First-principles data

We ran r2SCAN+U+rVV10 on the (112) surface of Cu₃O₈Ta₂ (space group P1̄) and found that its surface energy is 1.15 J/m².